Computed values

r2SCAN on HSE06 geometries run on GaN, complex of a Mn substitutional on Ga and a B substitutional on Ga, charge +2, spin 1, about Cs symmetry, nucleus: Ga with 4 N at 1.94 to 2.02 Å, 3.18 Å from the atom with the most spin, mean of 2 alike finished: quadrupole coupling eQVzz/h of ⁶⁹Ga = 17.7 MHz, net spin on the atom (in its Voronoi cell) = 0.007 electrons